Calculated properties

PBE+D3(BJ) predicts that a neutral Ga vacancy (site 4 of 7) in InGa7Se8 in P3m1 (48-atom cell) (remark: doubtful) has a net spin moment of the cell of 0.141 μB and a largest spin moment on one atom of 0.006 μB.

DFT (PBE) gives In substituting for Sn in rock-salt SnSe in Fm-3m (1 in 16) (remark: doubtful) a net spin moment of the cell of 0.402 μB and a largest spin moment on one atom of 0.076 μB.

DFT-LDA gives a S dopant on an I site in tetragonal scheelite KO$_4$I (1 in 4) a net spin moment of the cell of 1 μB and a largest spin moment on one atom of 0.210 μB.

r2SCAN meta-GGA gives a neutral Cd-site vacancy in MgCdZn$_2$S$_4$ in P3m1, no. 156 (under +1.5% of biaxial strain in the (0001) plane, 32-atom cell) (remark: doubtful: the moment doesn't fit the electron count, so bands are partly filled on this k-mesh) a net spin moment of the cell of 1.555 μB and a largest spin moment on one atom of 0.203 μB.

DFT (PBEsol) gives a neutral Al vacancy (site 2 of 4) in InGaAl4N6 in Cm (36-atom cell) a net spin moment of the cell of 2.993 μB and a largest spin moment on one atom of 0.432 μB.

DFT (PBEsol) predicts that Zn substituting for Co in HfCo2 in Fd-3m (1 in 16) (remark: doubtful) has a net spin moment of the cell of 5.3 μB.

DFT (PBE) predicts that a neutral As-site vacancy (site 2 of 3) in In$_5$P$_2$As$_3$ in Cm, no. 8 (30-atom cell) (remark: doubtful: the moment doesn't fit the electron count, so bands are partly filled on this k-mesh) has a net spin moment of the cell of 0.804 μB and a largest spin moment on one atom of 0.079 μB.

DFT (PBEsol) predicts that Ge substituting for N in Ca2NCl in R-3m (1 in 7) has a net spin moment of the cell of 1 μB and a largest spin moment on one atom of 0.285 μB.